{"formula": "GeO6Zn5", "sg": "#156", "xc": "DFT-LDA", "electron effective mass [m₀]": 0.21}
{"formula": "HgPbS2", "sg": "#160", "xc": "DFT-LDA", "electron effective mass [m₀]": 0.18}
{"formula": "SrCaTi2O6", "sg": "P4/mmm", "xc": "DFT (PBE)", "electron effective mass [m₀]": 0.57}
{"formula": "BaO6SrTi2", "sg": "#6", "case": "(100) biaxial strain, ε = +0.8%", "xc": "DFT (PBEsol)", "electron effective mass [m₀]": 0.60}